Simulation summary

body-centred cubic Mo(001) / F / body-centred cubic Mo(001) stack with F at 6.7 × 10¹⁴ cm⁻², lower layer first, close-packed rows parallel | DFT-PBEsol (remark: the same calculation in r2SCAN missed its lab check; an idealized interface) | lowest work of separation over all cuts 3.20 J/m^2
the Σ7 (0001) twist grain boundary in hcp Ti | DFT-PBEsol (remark: not checked against measurements) | work of separation 3.99 J/m^2